| Crystal | System | Functional | Remark | Change in adsorption energy from the clean surface (positive if weaker) [eV] |
|---|---|---|---|---|
| CHOH on Cp-precovered Ru(10-15) (1.8 Cp/nm²) | cell cross-section 1.69 nm^2 | RPBE//rev-vdW-DF2 | the same calculation in rev-vdW-DF2 missed its lab check on clean surfaces; the clean surface's cell may differ in width | -0.03 |
| HI on the (110) surface of molybdenum precovered with 1.8 CH2CHCHCH2 species per nm² | cell cross-section 1.12 nm^2 | rev-vdW-DF2 | this method missed its lab check on clean surfaces; an adsorbed state may be short-lived; the layer has a lower arrangement that the search missed | 0.06 |
| Al(CH3)3 on the Al-terminated (110) surface of γ-TiAl bearing 17.5 F atoms per nm² | cell cross-section 1.37 nm^2 | rev-vdW-DF2 | this method missed its lab check on clean surfaces; the surface itself rearranges; an adsorbed state may be short-lived; the layer has a lower arrangement that the search missed; the search may have missed a lower arrangement of the layer; may include a further rebuilding of the surface; it binds differently on the clean surface | 0.19 |
| SiHI2 adsorbed on Ni/Si-terminated NiSi(111) precovered with 0.6 iPr-dad per nm² | 1.54 nm² cell, iPr-dad: 1,4-diisopropyl-1,4-diazabutadiene | optB88-vdW//rev-vdW-DF2 | the same calculation in rev-vdW-DF2 missed its lab check on clean surfaces; an adsorbed state may be short-lived; the clean surface's cell may differ in width | -0.11 |
| NH2NH on Cp-precovered Rh(211) (1.7 Cp/nm²) | cell cross-section 1.78 nm^2 | rev-vdW-DF2 | this method missed its lab check on clean surfaces; the search may have missed a lower arrangement of the layer; the clean surface was searched harder than the layer; the clean surface's cell may differ in width | 0.25 |
| AlCl3 adsorbed on Al-terminated RuAl(100) precovered with 1.9 chd per nm² | 1.61 nm² cell, chd: 1,3-cyclohexadiene | r²SCAN+rVV10//rev-vdW-DF2 | the same calculation in rev-vdW-DF2 missed its lab check on clean surfaces; the clean surface's cell may differ in width | -0.18 |
| CH3 adsorbed on Si-terminated CoSi2(111) precovered with 3.4 (EtCp) per nm² | 1.49 nm² cell | r²SCAN+rVV10//rev-vdW-DF2 | the same calculation in rev-vdW-DF2 missed its lab check on clean surfaces; the layer has a lower arrangement that the search missed; the clean surface's cell may differ in width | 0.18 |
| Al(CH3)2 on Al/Sc-terminated Al3Sc(111) + 2.5 Me-amd/nm² precoverage | 2.03 nm² cell, Me-amd: N,N'-dimethylacetamidinate | r²SCAN+rVV10//rev-vdW-DF2 | the same calculation in rev-vdW-DF2 missed its lab check on clean surfaces; the clean surface's cell may differ in width | -0.14 |
| adsorbed AlH(CH3)2 on IrAl(110) (mixed Al/Ir termination, Al precoverage 3.9 nm⁻²) | cell cross-section 1.02 nm^2 | rev-vdW-DF2 | this method missed its lab check on clean surfaces; it may split as it lands; a bond is so stretched that an adsorbate may be little more than its pieces; the clean surface was searched harder than the layer | 1.07 |
| Al(CH3)3 adsorbed on Al-terminated θ-CuAl2(001) precovered with 2.2 Me-amd per nm² | 1.83 nm² cell, Me-amd: N,N'-dimethylacetamidinate | optB88-vdW//rev-vdW-DF2 | the same calculation in rev-vdW-DF2 missed its lab check on clean surfaces; the layer has a lower arrangement that the search missed; the clean surface's cell may differ in width | -0.29 |
| adsorbed SiH2I2 on the silicon-terminated (110) surface of Mo3Si already bearing 3.7 PF3 per square nanometer | cell cross-section 1.35 nm^2 | r²SCAN+rVV10//rev-vdW-DF2 | the same calculation in rev-vdW-DF2 missed its lab check on clean surfaces; the layer rearranges into a higher form than its reference, and a lower one may exist; an adsorbed state may be short-lived; it may split as it lands | 0.99 |
| SiH3N(CH3)2 on CoSi(100), Co/Si-terminated, precovered with EtCp at 1.9 nm⁻² | cell cross-section 1.56 nm^2 | rev-vdW-DF2 | this method missed its lab check on clean surfaces; an adsorbed state may be short-lived; it may split as it lands; the clean surface's cell may differ in width | 0.63 |
| CH3CH2O adsorbed on the (111) face of iridium with an existing adlayer of 1.9 EtCp/nm² | cell cross-section 1.61 nm^2 | rev-vdW-DF2 | this method missed its lab check on clean surfaces; the clean surface's cell may differ in width | 0.04 |
| SiHCl3 adsorbed on Ru/Si-terminated CsCl-type RuSi(110) precovered with 14.4 Si per nm² | 0.97 nm² cell | r²SCAN+rVV10//rev-vdW-DF2 | the same calculation in rev-vdW-DF2 missed its lab check on clean surfaces; an adsorbed state may be short-lived; it may split as it lands; it binds differently on the clean surface | 0.10 |
| SiH3Cl on the Ni-terminated (100) surface of δ-Ni2Si (axes b < a < c) bearing 5.7 Cl atoms per nm² | cell cross-section 1.05 nm^2 | r²SCAN+rVV10//rev-vdW-DF2 | the same calculation in rev-vdW-DF2 missed its lab check on clean surfaces; the layer rearranges into a higher form than its reference, and a lower one may exist; it may split as it lands | 0.38 |
| SiH2Cl2 adsorbed on Si-terminated MnP-type RhSi(011) (axes b < a < c) precovered with 12.6 Si per nm² | 1.58 nm² cell | RPBE//rev-vdW-DF2 | the same calculation in rev-vdW-DF2 missed its lab check on clean surfaces; an adsorbed state may be short-lived; the search may have missed a lower arrangement of the layer | -0.01 |